Simulation summary

a substrate-free ZrO2 film with a thickness of 8 cation layers, cut parallel to the (111) plane of the polar Pca21 crystal (polar axis c, with 1 × (F⁻ added on the positive face and O replaced by F on the negative face) per 46 Å² cell) was studied in r2SCAN+rVV10 (remark: not checked against measurements), where its separation of cation layers 1 and 2 (layer 1 at the face with positive polarization charge) equals 2.972 Å, its separation of cation layers 2 and 3 (layer 1 at the face with positive polarization charge) equals 2.959 Å, its separation of cation layers 3 and 4 (layer 1 at the face with positive polarization charge) equals 2.964 Å, its separation of cation layers 4 and 5 (layer 1 at the face with positive polarization charge) equals 2.966 Å, its separation of cation layers 5 and 6 (layer 1 at the face with positive polarization charge) equals 2.966 Å and its separation of cation layers 6 and 7 (layer 1 at the face with positive polarization charge) equals 2.972 Å.